Computed values

At the hybrid DFT (HSE06) level, a Si vacancy near the interface of nitrided SiO2 on Si0.75Ge0.25(110) strained to Si (2.7 Å from interface 1 on the Si₀.₇₅Ge₀.₂₅ side, at a site with 2 Ge and 2 Si nearest neighbours) (remark: one site in one model; a nearby site is lower; a lower state of another sort isn't counted; the defect moves or rebonds away from this site; includes a wider rearrangement of the stack; its rebonding leaves an atom further out short of a bond; not converged with the cell's size; this method missed its lab check; includes rebonding) shows an ε_vert(+1→0) − E_VBM(Si₀.₇₅Ge₀.₂₅) of 0.67 eV, an energy gained by relaxing the defect in charge state 0 from the geometry of charge state +1 of 0.57 eV and a configuration-coordinate difference ΔQ between the +1 and 0 charge states of 4.4 amu^½ Å.
At the hybrid DFT (HSE06) level, Co on Si's site near the interface of pseudomorphic Si0.75Ge0.25 on Si(001) (d = 2.1 Å from interface 1 into Si₀.₇₅Ge₀.₂₅, NN: 4 Si) (remark: one site in one model) shows an ε_vert(0→-1) − E_VBM(Si₀.₇₅Ge₀.₂₅) of 0.43 eV, an energy gained by relaxing the defect in charge state -1 from the geometry of charge state 0 of 0.12 eV, an ε_vert(-1→0) − E_VBM(Si₀.₇₅Ge₀.₂₅) of 0.19 eV, an energy gained by relaxing the defect in charge state 0 from the geometry of charge state -1 of 0.12 eV and a configuration-coordinate difference ΔQ between the 0 and -1 charge states of 1.9 amu^½ Å.